Simulation summary

Compound & Space group & System & Method & Remark & Result \\
\hline
NbLiNCl & P$\bar{6}$m2, no. 187 & (0001) biaxial strain, ε = +1.6% & r2SCAN+D3(BJ) & - & density of states N(E) averaged over approximately E$_F$ ± 0.2 eV 0.508 states/eV per atom; energy relative to the unstrained structure 7.464 meV/atom; average in-plane stress (tensile positive) 5.670 GPa \\
CuCoSi$_2$ & Pmc2$_1$, no. 26 & (001) biaxial strain, ε = +2.25% & rSCAN & - & density of states N(E) averaged over approximately E$_F$ ± 0.2 eV 0.304 states/eV per atom \\
hcp Cd & - & - & PW91 & - & density of states N(E) averaged over approximately E$_F$ ± 0.2 eV 0.231 states/eV per atom; mean Fermi speed 13.76 10⁵ m/s \\
TiWS$_2$Se$_2$ & P$\bar{6}$m2, no. 187 & - & LDA (VWN) & - & density of states N(E) averaged over approximately E$_F$ ± 0.2 eV 0.238 states/eV per atom \\
B2 ScMg & - & ε_[110] = -1.6%, uniaxial & PBEsol & - & density of states N(E) averaged over approximately E$_F$ ± 0.2 eV 1.233 states/eV per atom; mean Fermi speed 3.089 10⁵ m/s; energy relative to the unstrained structure 1.303 meV/atom; stress along the uniaxial loading direction (positive for tension) -1.076 GPa \\
AlMn$_2$Nb & Fm$\bar{3}$m, no. 225 & - & r²SCAN & - & density of states N(E) averaged over approximately E$_F$ ± 0.2 eV 0.556 states/eV per atom; mean Fermi speed 2.983 10⁵ m/s; spin polarization near the Fermi level 36.30 %; maximum atom-resolved spin moment 2.634 Bohr magnetons \\
Nb$_3$TiCN$_3$ & P4/mmm, no. 123 & (001) biaxial strain, ε = +2% & PBEsol & doubtful: the k-mesh, or the interpolation on it, may be too coarse & density of states N(E) averaged over approximately E$_F$ ± 0.2 eV 0.487 states/eV per atom \\
WTaSSe$_3$ & P3m1, no. 156 & - & rev-vdW-DF2 & - & density of states N(E) averaged over approximately E$_F$ ± 0.2 eV 0.434 states/eV per atom \\
TiWN & P31m & +2.4% biaxial strain in the (0001) plane & LDA & - & density of states N(E) averaged over approximately E$_F$ ± 0.2 eV 0.455 states/eV per atom; energy relative to the unstrained structure 20.66 meV/atom; average in-plane stress (tensile positive) 12.16 GPa \\
CoIrRuTa & Pmmm, no. 47 & under biaxial strain of -1.5% in the (100) plane, other dimensions fixed & revTPSS & - & density of states N(E) averaged over approximately E$_F$ ± 0.2 eV 0.762 states/eV per atom; mean Fermi speed 4.213 10⁵ m/s \\
FeHfSr2O6 & #225 & +1.6% biaxial strain in the (001) plane, other dimensions held & r²SCAN & doubtful & density of states N(E) averaged over approximately E$_F$ ± 0.2 eV 0.145 states/eV per atom; spin polarization near the Fermi level 99.99 %; maximum atom-resolved spin moment 3.482 Bohr magnetons; energy relative to the unstrained structure -14.96 meV/atom \\
TiAl & P-6m2 & +0.8% biaxial strain in the (11-20) plane & r²SCAN & - & density of states N(E) averaged over approximately E$_F$ ± 0.2 eV 1.134 states/eV per atom; mean Fermi speed 3.181 10⁵ m/s; energy relative to the unstrained structure 0.832 meV/atom; average in-plane stress (tensile positive) 1.231 GPa \\
Ge2Zn2SeTe3 & P4/mmm & - & PBEsol & doubtful & density of states N(E) averaged over approximately E$_F$ ± 0.2 eV 0.230 states/eV per atom \\
Cr$_2$OSeI$_2$ & Pmm2, no. 25 & cell parameters taken from Cr$_2$OSI$_2$ & rev-vdW-DF2 & - & density of states N(E) averaged over approximately E$_F$ ± 0.2 eV 0.145 states/eV per atom; spin polarization near the Fermi level 99.91 %; maximum atom-resolved spin moment 3.031 Bohr magnetons \\
In$_3$GaSbBi$_3$ & Pmm2, no. 25 & ε_[100] = +1%, uniaxial & PBEsol & - & density of states N(E) averaged over approximately E$_F$ ± 0.2 eV 0.315 states/eV per atom; energy relative to the unstrained structure 0.443 meV/atom; stress along the uniaxial loading direction (positive for tension) 0.417 GPa \\
AlInB$_2$Sb$_4$ & Cm, no. 8 & under biaxial strain of -3% in the (001) plane, other dimensions fixed & PBE & - & density of states N(E) averaged over approximately E$_F$ ± 0.2 eV 0.140 states/eV per atom \\